## NbN (space group P-6m2), dissolved Os, rich limits set by the pure elements or spontaneous vacancies, ignoring other compounds
RPBE on r2SCAN geometries results
remark: the same calculation in r2SCAN missed its lab check
equilibrium activation energy for diffusion by the Nb vacancy mechanism, relative to its most stable site (Nb-rich limit): 5.16 eV
Q (V_Nb mechanism, equilibrium, N-rich, from the most stable site): 3.25 eV

## niobium subnitride (space group P-31m, trigonal), Zr solute, chemical-potential range limited by precipitation of the pure elements or by vacancies forming spontaneously, without other compounds as competing phases
optB86b-vdW on r2SCAN geometries results
remark: the same calculation in r2SCAN missed its lab check
equilibrium activation energy for diffusion by the Nb vacancy mechanism, relative to its most stable site (Nb-rich limit): 6.16 eV
Q (V_Nb mechanism, equilibrium, N-rich, from the most stable site): 4.58 eV

## Nb4N3 (space group I4/mmm), dissolved K, rich limits set by the pure elements or spontaneous vacancies, ignoring other compounds
RPBE on r2SCAN geometries results
remark: the same calculation in r2SCAN missed its lab check; this route is in doubt
equilibrium activation energy for diffusion by the Nb vacancy mechanism, relative to its most stable site (Nb-rich limit): 4.64 eV
Q (V_Nb mechanism, equilibrium, N-rich, from the most stable site): 3.26 eV